Calculated properties

crystal; symmetry; case; method; remark; result
Tb₃Si₂S₈I; C2/c; -; r2SCAN; -; "highest phonon frequency 584 cm-1; highest longitudinal phonon frequency at gamma 584 cm-1; mean phonon frequency 228 cm-1; Debye temperature of the mean phonon frequency 437 K; widest phonon gap 104 cm-1; zero point energy 42.3 meV/atom"
zirconium nickel gallium antimonide (Zr₂Ni₂GaSb); I-42d; -; r2SCAN; signs depend on the cell's orientation; "piezoelectric strain coefficient (d14) -3.0 pC/N; piezoelectric strain coefficient (d36) -2.6 pC/N"
copper aluminum chromium selenide (CuAl₂Cr₃Se₈); R3m; -; r2SCAN and PBEsol+U; -; highest polar longitudinal frequency 371 cm-1
Cu₂CdSnSe₂S₂; Fmm2; for T = 300 K; r2SCAN; -; "lattice thermal conductivity within one 100 nm grain (a) 2.2 W/(m K); lattice thermal conductivity within one 100 nm grain (b) 2.3 W/(m K); lattice thermal conductivity within one 100 nm grain (c) 1.6 W/(m K)"
silver magnesium aluminum selenide (AgMg₂AlSe₄); I-42m; for T = 300 K; r2SCAN+rVV10; -; "median free path (heat carriers) 63 nm; median speed (heat carriers) 1.9 km/s; median lifetime (heat carriers) 32 ps"
potassium copper zirconium sulfide (KCuZrS₃); Cmcm; for T = 300 K; r2SCAN; -; "lattice thermal conductivity within one 100 nm grain (a) 3.3 W/(m K); lattice thermal conductivity within one 100 nm grain (b) 0.62 W/(m K); lattice thermal conductivity within one 100 nm grain (c) 2.4 W/(m K)"
Ge₂Sb₂Se₅; P-3m1; for T = 300 K; r2SCAN+rVV10; -; "cubic forces at classical thermal displacements percent of harmonic 19; four phonon percent of heat carrying phonons scattering 10; tunnelling percent of conductivity 12"
VAs2O7; P21; at 600 K; r2SCAN+U; -; "lattice thermal conductivity (a) 2.1 W/(m K); lattice thermal conductivity (b) 1.4 W/(m K); lattice thermal conductivity (c) 1.7 W/(m K)"
yttrium iron oxide (Y₂Fe₂O₇); Fd-3m; -; r2SCAN+U; -; magnetic moment 0.73 μB per atom
Li₂SO₄·H₂O; P2₁; -; r2SCAN; -; "strongest infrared line 1098 cm-1; strongest infrared line's intensity 723 km/mol; total infrared intensity 5853 km/mol; highest polar longitudinal frequency 3662 cm-1"
magnesium cadmium sulfide (Mg₂CdS₃); Fdd2; -; r2SCAN; signs depend on the cell's orientation; "second-harmonic coefficient (d32) -4.72 pm/V; second-harmonic coefficient (d31) 4.67 pm/V; second-harmonic coefficient (d33) 0.08 pm/V"
Sm₃Si₆N₁₁; P4bm; -; r2SCAN; -; "rms displacement at 298 K (Sm, c) 0.073 Å; rms displacement at 298 K (Sm, perpendicular to c) 0.060 Å; rms displacement at 298 K (Si, c) 0.053 Å; rms displacement at 298 K (Si, perpendicular to c) 0.053 Å; rms displacement at 298 K (N, c) 0.066 Å; rms displacement at 298 K (N, perpendicular to c) 0.070 Å"
lanthanum nickel silicide (LaNiSi₂); Cmcm; -; r2SCAN; -; "rms displacement at 298 K (La, a) 0.067 Å; rms displacement at 298 K (La, b) 0.069 Å; rms displacement at 298 K (La, c) 0.066 Å; rms displacement at 298 K (Ni, a) 0.079 Å; rms displacement at 298 K (Ni, b) 0.073 Å; rms displacement at 298 K (Ni, c) 0.073 Å"
sodium thallium molybdenum fluoride (NaTl₂MoF₆); Fm-3m; -; r2SCAN+U; -; "mean on site force constant (Na) 72 N/m; mean on site force constant (Tl) 26 N/m; mean on site force constant (Mo) 442 N/m; mean on site force constant (F) 91 N/m"
beta-Tm₂Si₂O₇; -; electron carriers; HSE06; -; "Seebeck coefficient at 900 K (doping 1e+18 per cm³) -544 μV/K; Seebeck coefficient at 900 K (doping 1e+19 per cm³) -348 μV/K; Seebeck coefficient at 900 K (doping 1e+20 per cm³) -164 μV/K"
Ba₃Se₂S; C2/c; -; r2SCAN and r2SCAN+rVV10; -; "electronic permittivity 4.67; ionic permittivity 7.65; refractive index 2.16; birefringence 0.000; reflectance below the gap 0.135; electronic polarisability 27.5 Å³ per formula unit"
thulium hydride (TmH₂); Fm-3m; -; r2SCAN; -; "highest phonon frequency 1228 cm-1; mean phonon frequency 756 cm-1; Debye temperature of the mean phonon frequency 1450 K; widest phonon gap 805 cm-1; zero point energy 140.6 meV/atom; isochoric specific heat at 298 K 0.187 J/(g K)"
TeOF₂; P2₁; -; r2SCAN+rVV10 and r2SCAN; -; "elastic constant (C44) 30.7 GPa; elastic constant (C55) 11.6 GPa; elastic constant (C66) 44.5 GPa; elastic constant (C15) 5.4 GPa; elastic constant (C25) -5.3 GPa; elastic constant (C35) 6.7 GPa"
ZnAl2Te2Se2; P1; -; r2SCAN+rVV10; -; "vibrational free energy (50 K) 32 meV/atom; vibrational free energy (100 K) 27 meV/atom; vibrational free energy (200 K) 7 meV/atom; vibrational free energy (298 K) -25 meV/atom; vibrational free energy (600 K) -163 meV/atom; vibrational free energy (1000 K) -406 meV/atom"
Cu₃TaSe₂S₂; Cmm2; for T = 600 K; r2SCAN; -; "frequency below which heat is carried (50%) 36 cm-1; frequency below which heat is carried (90%) 66 cm-1"
black P; -; hole carriers; HSE06 + SOC; -; "Seebeck coefficient at 900 K (doping 1e+18 per cm³) 31 μV/K; Seebeck coefficient at 900 K (doping 1e+19 per cm³) 251 μV/K; Seebeck coefficient at 900 K (doping 1e+20 per cm³) 127 μV/K"
LaTiAsO2; Cmcm; at 300 K; r2SCAN; "metallic, and in good metals electrons carry most of the heat; the lattice part leaves out scattering by electrons, so may be too high"; "lattice thermal conductivity (a) 7.6 W/(m K); lattice thermal conductivity (b) 7.1 W/(m K); lattice thermal conductivity (c) 7.0 W/(m K)"
yttrium copper indium oxide (YCu₂InO₄); P-3m1; -; r2SCAN; -; "highest phonon frequency 730 cm-1; mean phonon frequency 305 cm-1; Debye temperature of the mean phonon frequency 585 K; widest phonon gap 110 cm-1; zero point energy 56.7 meV/atom; isochoric specific heat at 298 K 0.409 J/(g K)"
SrV2(P2O7)2; P-1; -; r2SCAN+U; without LO-TO splitting; highest zone-center phonon 1250 cm⁻¹